Simulation summary

Ba2BeAs2 in #72
functional: r2SCAN+rVV10
electron DOS effective mass: 0.49 m0
effective density of states in the conduction band at room temperature: 8.5e+18 cm⁻³
energy separation to the next conduction band: 0.16 eV
m_h: 0.48 m0
hole density-of-states effective mass: 2.8 m0
valence-band effective DOS at room temperature: 1.2e+20 cm⁻³

CuZnPdO4 in #74
functional: r2SCAN meta-GGA
volume per atom: 10.9 Å³/atom

Sc3S4 in #65
functional: r2SCAN meta-GGA
intraband plasma frequency: 3.70 eV
root-mean-square Fermi velocity: 6.40 ×10⁵ m/s
ρ·λ: 23.3 ×10⁻¹⁶ Ω m²
minimum plasma frequency: 3.27 eV
largest intraband plasma frequency: 3.95 eV
figure of merit ρλ along the optimal transport axis: 21.3 ×10⁻¹⁶ Ω m²

ScAl3 in #194
functional: r2SCAN meta-GGA
real part of the relative permittivity at 633 nm: 3.0
optical dielectric constant (imaginary part, 633 nm): 30

Zn(AsF6)2 in P-1
functional: r2SCAN+rVV10
hole mass 15° off [11−1]: 5.3 m0
hole mass 11° off [011]: 9.5 m0
m_h* (20° from a*): 17 m0

Tl3TcBr7 in #8
functional: r2SCAN+rVV10
Tc–Br nearest-neighbor distance: 2.51 angstrom
Tl–Br nearest-neighbor distance: 2.90 angstrom

Sr3LaMn4O10 in Pm
functional: r2SCAN+U
volume per atom: 12.9 Å³/atom

C6H8Cl2CuN4 in #2
functional: r2SCAN+rVV10 shifted to the HSE06 gap
index of refraction at 589 nm along a principal axis tilted 18° from a: 1.66
refractive index n_b at 589 nm: 1.82
refractive index (589 nm, 17° from c): 1.85

Li4Ra3As4 in #71
functional: r2SCAN+rVV10
energy separation between the two highest valence bands: 0.06 eV

NpTe2Br2 in C2/m
functional: r2SCAN+rVV10
heat of formation: -1.19 eV atom⁻¹

CrMoSe2S2 in P-6m2
functional: r2SCAN+rVV10
linear pressure coefficient of E_g: -53.2 meV/GPa
computed derivative of the band gap with respect to ln V: 1.91 eV
computed slope of the minimum direct gap vs. ln(V/V_0): -0.68 eV
logarithmic derivative of the magnetic moment with respect to volume: 0.61
inverse volume compressibility: 35.8 GPa

Ra2CdNpO6 in #225
functional: r2SCAN meta-GGA
E_above_hull: 0.0 meV per atom
cohesive energy per atom: 5.38 eV atom⁻¹
crystal density: 9.07 g/cm^3
formation enthalpy with spin-orbit coupling: -2.861 eV atom⁻¹